[ωB97X-D3(BJ)] the gas-phase oxidative addition Ir(CH2CHCH2)(CO)3 + NH3 → IrH(CH2CHCH2)(NH2)(CO)3: Hirshfeld charge on the Ir in the product = 0.15 e
[ωB97X-D3(BJ)] gas-phase oxidative addition Ir(C2H4)Cp + HCl → IrH(C2H4)CpCl: Hirshfeld charge on the Ir in the product = 0.20 e
[ωB97X-D3(BJ)] gas-phase oxidative addition of HI to Ir(acac) to give IrH(acac)I, acac: acetylacetonate: Hirshfeld charge on the Ir in the product = 0.24 e
[ωB97X-D3(BJ)] homogeneous gas reaction in which Ir(CH2CHCH2)(CO)2 oxidatively adds SiH2Cl2 to afford Ir(CH2CHCH2)(SiH2Cl)Cl(CO)2: Hirshfeld charge on the Ir in the product = 0.12 e
[ωB97X-D3(BJ)] gas-phase oxidative addition IrCp(CO) + NH3 → IrH(NH2)Cp(CO): Hirshfeld charge on the Ir in the product = 0.18 e
[ωB97X-D3(BJ)] gas-phase oxidative addition Ir(C2H4)(acac) + SiH4 → IrH(C2H4)(SiH3)(acac), acac: acetylacetonate: Hirshfeld charge on the Ir in the product = 0.15 e
[ωB97X-D3(BJ)] the gas-phase oxidative addition Ir(C2H4)Cp + NH3 → IrH(C2H4)(NH2)Cp: Hirshfeld charge on the Ir in the product = 0.21 e
[ωB97X-D3(BJ)] homogeneous gas reaction in which Ir(CH2CHCH2)(CO)2 oxidatively adds NH3 to afford IrH(CH2CHCH2)(NH2)(CO)2 (remark: a species has a lower, rearranged form): Hirshfeld charge on the Ir in the product = 0.17 e
[ωB97X-D3(BJ)] the gas-phase oxidative addition Ir(acac) + CH3CH2I → Ir(C2H5)(acac)I, acac: acetylacetonate: Hirshfeld charge on the Ir in the product = 0.20 e